First-principles data

InS, sheet by PBEsol+D3(BJ) (remark: doubtful) -> directionally averaged hole effective mass (harmonic mean) 2.872 m_e
Ca₅ZnO₆ [P6̄m2, No. 187], +1.5% biaxial strain parallel to (0001) by PBE+D3 -> directionally averaged hole effective mass (harmonic mean) 3.329 m_e
Tl2SnCl6 [Fm-3m], +1.6% biaxial strain in the (110) plane by GGA-PBE (remark: doubtful) -> directionally averaged hole effective mass (harmonic mean) 1.843 m_e
ZrS2 [Pca21] by GGA-PBE -> directionally averaged hole effective mass (harmonic mean) 0.421 m_e